DFT results

We ran optB88-vdW on V4CrMn3 (P4/mmm) (remark: doubtful: the average over energy may be far from the value at the Fermi level itself, and can even change the other way) and found that its density of states within about 0.4 eV of the Fermi level is 0.610 states/eV per atom.
We ran PBEsol on V_Ti (q = 0) in Fe4TiMg (F-43m) (24-atom cell) (remark: doubtful) and found that its density of states within about 0.4 eV of the Fermi level is 0.925 states/eV per atom, its spin polarisation near the Fermi level is -3.03 %, its net spin moment of the cell is 22.13 μB and its largest spin moment on one atom is 1.619 μB.
When Ge substituting for Sn in Sc5Sn3 (P63/mcm) (1 in 12) is calculated with LDA, the density of states within about 0.4 eV of the Fermi level is 0.780 states/eV per atom.
We ran HSE06 on V_Ti (q = 0) (15-fold site) in Al6Ti7 (R-3m) (52-atom cell) and found that its density of states within about 0.4 eV of the Fermi level is 0.506 states/eV per atom.
We ran HSE06 on Nb_Ti in NiAs-type titanium monoselenide (1 in 18) (remark: doubtful: the k-mesh, or the interpolation on it, may be too coarse) and found that its density of states within about 0.4 eV of the Fermi level is 0.422 states/eV per atom.
When Ni_Pt in PtTa4 (I4/m) (1 in 5) is calculated with PBEsol, the density of states within about 0.4 eV of the Fermi level is 0.797 states/eV per atom.
We ran mTASK on Te substituting for Ni (site 2 of 2) in La4Ni3O8 (I4/mmm) (1 in 6) and found that its density of states within about 0.4 eV of the Fermi level is 0.133 states/eV per atom, its spin polarisation near the Fermi level is -22.76 %, its net spin moment of the cell is 4.027 μB and its largest spin moment on one atom is 0.937 μB.
When V_In (q = 0) (12-fold site) in In5CoYb (P4/mmm) (28-atom cell) is calculated with HSE06 (remark: doubtful), the density of states within about 0.4 eV of the Fermi level is 0.416 states/eV per atom.
When In_Ti (6-fold site) in NiTi2 (Fd-3m) (1 in 16) is calculated with r2SCAN, the density of states within about 0.4 eV of the Fermi level is 1.156 states/eV per atom.
When Nb2GaC MAX phase (P63/mmc) is calculated with revTPSS, the density of states within about 0.4 eV of the Fermi level is 0.398 states/eV per atom.
When Ga_Sn (next to 2 Au, 3 Cu and 6 U) in Sn2AuCuU2 (P-6m2) (8.33% Ga) is calculated with r2SCAN, the density of states within about 0.4 eV of the Fermi level is 0.886 states/eV per atom, the spin polarisation near the Fermi level is 45.80 %, the net spin moment of the cell is 37.21 μB and the largest spin moment on one atom is 2.454 μB.
When Fe5CoNi2 (P2/m) (far pair) is calculated with HSE06, the density of states within about 0.4 eV of the Fermi level is 0.294 states/eV per atom, the spin polarisation near the Fermi level is -28.34 %, the net spin moment of the cell is 36.6 μB and the largest spin moment on one atom is 3.153 μB.
When Cu2Co3Y (P6/mmm) is calculated with PBEsol, the density of states within about 0.4 eV of the Fermi level is 0.918 states/eV per atom, the spin polarisation near the Fermi level is -50.93 % and the largest spin moment on one atom is 1.337 μB.
We ran r2SCAN on Cl_Te (site 2 of 2) in scandium monotelluride (ScTe) (P6_3/mmc) (1 in 16) and found that its density of states within about 0.4 eV of the Fermi level is 0.692 states/eV per atom.
When Mo substituting for Zr (11-fold site) in Zr2Sn (P63/mmc) (1 in 24) is calculated with PBEsol, the density of states within about 0.4 eV of the Fermi level is 0.715 states/eV per atom.
When V_Mg (q = 0) in Zn2RhIr2Y3Mg (Amm2) (36-atom cell) is calculated with HSE06, the density of states within about 0.4 eV of the Fermi level is 0.362 states/eV per atom.